DFT results

amorphous SiO2 film surface with an areal OH density of 4.1/nm², reaction [C2F3O2]* + Ru(EtCp)2 → EtCp* + [C2F3O2]Ru(EtCp) (Ru(EtCp)2 = bis(ethylcyclopentadienyl)ruthenium) at a full inhibitor layer of CF3COOH (bound by CF3COOH + OH* → C2O2F3* + H2O; 3.4 per nm²), less one molecule per cell,, lateral cell area 1.45 nm², under 10 Pa of gas / transition-state theory on rev-vdW-DF2//r²SCAN+rVV10 (remark: not checked against measurements; a higher saddle may lie on the way; from a constrained structure, not a true saddle; one patch of a glass that a learned potential made; the by-product is still bonded; the separated products may be too high; the slab has a lower form; with estimated vibrations) / log10 of the net turnover frequency in s⁻¹ at 150 °C, neglecting competing reactions: -27.5 / log10 of the net turnover frequency in s⁻¹ at 250 °C, neglecting competing reactions: -22.0 / log10 of the net turnover frequency in s⁻¹ at 350 °C, neglecting competing reactions: -18.9